Simulation summary

Q: What does r2SCAN give for HgNd2O4 in C2/m?
A: The vibrational free energy (50 K) is 51 meV/atom, the vibrational free energy (100 K) is 48 meV/atom, the vibrational free energy (200 K) is 34 meV/atom, the vibrational free energy (298 K) is 11 meV/atom, the vibrational free energy (600 K) is -98 meV/atom and the vibrational free energy (1000 K) is -300 meV/atom.

Q: What does r2SCAN give for Gd2ReO5 in P4/n?
A: The vibrational free energy (50 K) is 59 meV/atom, the vibrational free energy (100 K) is 57 meV/atom, the vibrational free energy (200 K) is 46 meV/atom, the vibrational free energy (298 K) is 26 meV/atom, the vibrational free energy (600 K) is -70 meV/atom and the vibrational free energy (1000 K) is -254 meV/atom.